- KSCN (potassium sulfocyanide) in Pbcm, no. 57: r2SCAN, of the electrons alone, at long wavelengths refraction index 1.661, birefringence δ 0.219; vs measured: refractive index = 1.66 (at 589 nm)
- half-Heusler lithium zinc antimonide: r2SCAN, of the electrons alone, at long wavelengths refraction index 3.530, birefringence δ 0.000
- zircon-type ScPO4 in I41/amd: r2SCAN, of the electrons alone, at long wavelengths refraction index 1.883, birefringence δ 0.128
- B<sub>3</sub>KMg<sub>4</sub>O<sub>9</sub> in P2/c, no. 13: r2SCAN, of the electrons alone, at long wavelengths refraction index 1.515, birefringence δ 0.057
- Br<sub>6</sub>Cs<sub>2</sub>CuLu in Fm-3m, no. 225: r2SCAN, of the electrons alone refraction index 1.912, birefringence δ 0.000
- Cl<sub>2</sub>Cs<sub>2</sub>S<sub>2</sub>Zr in I4/mmm, no. 139: r2SCAN, of the electrons alone, at long wavelengths refraction index 2.188, birefringence δ 0.635
- SmVO<sub>4</sub> (samarium orthovanadate) in Ia-3d, no. 230: r2SCAN, of the electrons alone, at long wavelengths refraction index 1.986, birefringence δ 0.000
- BeF<sub>5</sub>RbSr in P3m1, no. 156: r2SCAN, of the electrons alone, at long wavelengths refraction index 1.451, birefringence δ 0.011
- K5BiWO4 in P21: r2SCAN, of the electrons alone, at long wavelengths refraction index 2.184, birefringence δ 0.250
- B<sub>2</sub>BaO<sub>8</sub>Si<sub>2</sub> in P-3, no. 147: r2SCAN, of the electrons alone, at long wavelengths refraction index 1.629, birefringence δ 0.018; vs measured: B2BaO8Si2 (Pnma): refractive index = 1.656 (at 589 nm, middle principal value)
- CaSiSr in Pnma, no. 62: r2SCAN, of the electrons alone, at long wavelengths refraction index 3.490, birefringence δ 0.045
- I<sub>3</sub>K<sub>2</sub>NaO<sub>9</sub> in P3c1, no. 158: r2SCAN, of the electrons alone, at long wavelengths refraction index 1.793, birefringence δ 0.109